Relaxed structures from a DFT study of these cases:
- the reaction Y(dmae)2* + Hdmae(g) → Y(dmae)3* + H* (on O) (dmae = 2-dimethylaminoethoxide) at a top Y atom (originally bonded to 5 O) on bare bixbyite Y2O3(111)
- the reaction Y(dmae)3* + 3 H* (on O) → Y vacancy holding 3 H + Y(dmae)3(g) (dmae = 2-dimethylaminoethoxide) at a top Y atom (originally bonded to 5 O) on bare bixbyite Y2O3(111)
- the reaction Y* + 3 Hdmae(g) → Y vacancy holding 3 H + Y(dmae)3(g) (dmae = 2-dimethylaminoethoxide) at a top Y atom (originally bonded to 5 O) on bare bixbyite Y2O3(111)
- the etch reaction 1/2 Y2O3(s) + 3 Hdmae(g) → Y(dmae)3(g) + 1.5 H2O(g) (dmae = 2-dimethylaminoethoxide) of bulk Y2O3 (Ia-3)
- a top Y atom (originally bonded to 5 O) carrying 2 dmae (the surface has 2 H on its O atoms; dmae = 2-dimethylaminoethoxide) on bare bixbyite Y2O3(111)
- a top Y atom (originally bonded to 5 O) carrying 3 dmae (the surface has 3 H on its O atoms; dmae = 2-dimethylaminoethoxide) on bare bixbyite Y2O3(111)

They can include metastable forms and reference structures, such as a clean host or a free molecule. Learned potentials proposed many of the starting structures, and made any amorphous part.

A slab (C12H33N3O75Y48), relaxed in r2SCAN+rVV10 with the first 40 atoms held:
171
Lattice="14.9658 0 0 -7.4829 12.9608 0 0 0 27.5" pbc="T T F"
O -0.028 6.558 6
O -1.793 9.699 6
O 1.81 9.658 6
O 3.585 6.307 6.317
O -3.818 6.697 6.316
O 0.222 12.912 6.317
O 9.199 3.11 6.449
O 7.665 6.412 6.45
O 10.955 0.029 6.457
O 5.573 3.434 6.451
O 2.027 3.454 6.459
O 9.457 9.473 6.458
Y -0.003 8.639 6.75
Y 7.278 2.026 6.811
Y 9.565 5.29 6.811
Y 5.596 5.64 6.811
Y -1.866 5.791 6.893
Y 3.394 8.45 6.894
Y -1.538 11.675 6.894
Y 11.103 2.109 7.04
Y 3.754 2.286 7.041
Y 1.62 5.534 7.039
Y 7.582 8.562 7.041
Y -3.504 8.785 7.039
Y 1.873 11.597 7.039
Y 0.318 2.337 7.259
Y -5.621 11.512 7.259
Y 5.294 12.068 7.259
O 1.976 0.774 7.368
O 13.301 1.325 7.368
O 7.161 10.857 7.368
O 5.379 0.816 7.641
O 11.563 4.25 7.64
O 5.496 7.889 7.642
O -0.355 4.382 7.806
O 3.86 10.463 7.805
O -3.515 11.071 7.805
O -1.696 7.598 8.076
O 1.743 7.694 8.076
O -0.058 10.624 8.076
O 7.576 2.272 9
O 5.685 5.257 8.98
O 9.212 5.394 8.991
O 10.974 1.935 9.23
O 3.67 2.477 9.228
O 7.808 8.554 9.221
O 2.027 5.123 9.346
O 0.257 2.085 9.443
O -4.059 8.626 9.361
O -5.808 11.673 9.428
O 2.016 12.153 9.358
O 5.52 12.161 9.444
Y 11.029 4.214 9.812
Y 5.816 7.448 9.829
Y 7.193 10.659 9.84
Y 2.13 0.896 9.856
Y 5.603 1.314 9.852
Y 13.092 1.389 9.884
Y 0.018 4.323 9.981
Y 7.46 4.338 10.012
Y -3.755 10.78 9.99
Y 3.725 10.811 10.001
Y 9.11 1.159 10.22
Y 3.944 4.485 10.215
Y 1.841 7.274 10.222
Y -2.093 7.725 10.206
Y 0.25 10.875 10.205
Y 9.376 7.288 10.254
O -0.241 6.469 10.602
O 1.987 9.503 10.595
O -1.76 9.917 10.596
O -2.024 3.512 10.663
O 5.438 9.465 10.651
O -3.438 12.953 10.677
O 7.206 0.034 10.91
O 11.33 6.189 10.908
O 3.94 6.711 10.876
O 9.283 3.456 11.149
O 7.361 6.333 11.082
O 5.866 3.189 11.175
O 1.66 1.077 11.984
O 7.58 10.961 11.961
O 12.991 0.995 12.077
O 0.284 4.153 12.171
O -4.055 10.584 12.162
O 3.665 11.178 12.188
O 3.427 4.297 12.321
O 9.487 0.923 12.444
O 9.472 7.715 12.424
O 1.621 7.467 12.548
O -1.8 7.791 12.548
O 0.153 10.58 12.538
Y -0.171 6.215 12.845
Y 2.177 9.643 12.844
Y -2.043 9.998 12.846
Y -1.587 3.125 12.893
Y 5.599 9.976 12.91
Y -4.011 12.837 12.947
Y 3.604 6.475 13.125
Y -3.59 6.691 13.112
Y 0.067 12.668 13.091
Y 9.314 2.929 13.171
Y 7.478 12.94 13.209
Y 1.812 2.971 13.28
Y 5.24 3.412 13.282
Y 7.543 6.741 13.263
Y 9.12 9.892 13.257
Y 3.968 12.936 13.436
O -2.086 5.178 13.6
O 3.981 8.592 13.589
O -1.957 12.123 13.607
O 3.75 1.926 13.744
O 5.662 5.549 13.672
O 7.21 8.759 13.705
O 7.296 2.17 14.03
O 9.246 5.159 14.007
O 5.715 11.848 14.039
O -0.065 2.071 14.061
O 11.319 2.458 14.1
O -5.704 11.935 14.057
O 1.791 5.249 14.364
O -3.691 8.796 14.358
O 1.949 11.766 14.352
H 7.787 4.553 15.339
C 8.846 4.855 15.334
H 1.643 5.341 15.309
H -3.458 8.92 15.281
H 1.917 11.552 15.286
H 7.821 0.703 15.435
H 5.348 0.923 15.366
C 7.332 1.699 15.373
C 11.756 2.839 15.4
H 12.856 2.849 15.447
H 11.446 3.864 15.636
H 9.42 4.007 15.751
H 13.742 1.078 15.916
H 3.416 1.921 15.897
N 8.111 7.111 15.902
C 5.964 1.55 16.015
H 7.969 2.347 15.993
H 6.321 5.991 15.979
H 9.579 8.604 15.982
H 6.131 7.731 16.062
H 7.898 9.177 16.055
N 11.714 0.511 16.195
N 5.275 2.828 16.211
H 10.047 6.395 16.192
C 9.017 6.03 16.278
H 5.993 12.358 16.349
H 10.132 1.848 16.381
C 11.227 1.871 16.437
C 6.75 6.899 16.401
C 8.587 8.402 16.389
C 13.142 0.414 16.541
C 3.893 2.565 16.632
H 3.348 3.51 16.691
H 3.793 11.508 16.768
H 2.424 12.647 16.883
H 6.094 1.024 16.981
H 6.939 3.859 17.025
C 3.499 12.525 17.032
C 5.911 3.603 17.272
H 8.867 5.71 17.325
H 11.499 2.219 17.45
H 5.359 4.53 17.423
H 6.733 6.849 17.502
H 8.645 8.422 17.489
H 13.292 0.676 17.601
H 3.869 2.088 17.625
H 3.711 12.684 18.102
H 5.915 3.044 18.224

A molecule (C12H30N3O3Y), relaxed in r2SCAN+rVV10:
49
C12H30N3O3Y
Y -0.28 -0.113 -0.427
O -0.124 0.519 -2.458
C 1.017 1.033 -3.04
C 2.097 1.253 -1.983
N 2.223 0.072 -1.1
C 2.67 -1.097 -1.861
C 3.171 0.376 -0.028
H 0.839 2.005 -3.531
H 1.405 0.37 -3.834
H 1.807 2.089 -1.339
H 3.073 1.492 -2.439
H 3.624 -0.903 -2.374
H 1.921 -1.364 -2.606
H 2.808 -1.94 -1.185
H 4.15 0.674 -0.43
H 2.77 1.182 0.587
H 3.315 -0.506 0.596
O -1.507 -1.848 -0.278
C -1.659 -2.609 0.863
C -0.888 -1.993 2.029
N 0.482 -1.608 1.632
C 1.123 -0.913 2.75
C 1.254 -2.795 1.264
H -1.322 -3.649 0.705
H -2.715 -2.69 1.179
H -0.857 -2.675 2.897
H -1.387 -1.072 2.349
H 2.147 -0.65 2.485
H 0.581 0.009 2.952
H 1.147 -1.544 3.651
H 2.286 -2.507 1.06
H 1.261 -3.541 2.074
H 0.832 -3.254 0.37
O -0.027 1.48 0.989
C -0.858 2.587 1.043
C -1.809 2.612 -0.157
N -2.374 1.272 -0.393
C -3.244 0.851 0.705
C -3.107 1.222 -1.66
H -0.292 3.534 1.034
H -1.446 2.604 1.979
H -1.246 2.87 -1.059
H -2.609 3.36 -0.026
H -4.106 1.526 0.813
H -2.687 0.849 1.642
H -3.599 -0.16 0.506
H -3.968 1.905 -1.65
H -2.43 1.484 -2.472
H -3.464 0.204 -1.823

A molecule (C12H30N3O3Y), relaxed in r2SCAN+rVV10:
49
C12H30N3O3Y
Y -0.306 0.008 -0.209
O 0.818 -1.76 -0.663
C 0.735 -2.396 -1.89
C -0.39 -1.802 -2.744
N -0.354 -0.324 -2.712
C 0.84 0.196 -3.378
C -1.555 0.232 -3.344
H 1.692 -2.33 -2.442
H 0.529 -3.475 -1.79
H -0.343 -2.167 -3.784
H -1.354 -2.091 -2.319
H 1.736 -0.216 -2.917
H 0.86 1.283 -3.282
H 0.845 -0.066 -4.446
H -1.524 1.32 -3.277
H -2.432 -0.126 -2.808
H -1.613 -0.056 -4.403
O -2.391 -0.424 -0.43
C -3.275 -0.767 0.571
C -2.517 -1.153 1.838
N -1.442 -0.178 2.13
C -2.004 1.158 2.37
C -0.707 -0.618 3.315
H -3.911 -1.626 0.296
H -3.975 0.057 0.8
H -2.03 -2.122 1.687
H -3.194 -1.241 2.704
H -2.735 1.137 3.191
H -2.487 1.527 1.468
H -1.199 1.846 2.628
H -1.374 -0.724 4.183
H -0.232 -1.58 3.121
H 0.06 0.114 3.565
O 0.096 2.1 -0.209
C 1.163 2.783 0.338
C 1.884 1.918 1.379
N 2.042 0.544 0.879
C 2.909 0.516 -0.303
C 2.615 -0.339 1.891
H 0.847 3.713 0.843
H 1.887 3.1 -0.433
H 1.273 1.858 2.287
H 2.858 2.356 1.659
H 2.48 1.129 -1.095
H 2.984 -0.512 -0.652
H 3.911 0.905 -0.066
H 3.651 -0.058 2.133
H 2.028 -0.289 2.807
H 2.603 -1.362 1.514
